Computed values

At the HSE06 level, trigonal MnYCsI$_6$ (space group P312) shows a largest magnitude of the magnetisation integrated over one Mn-centred atomic sphere of 4.63 μB.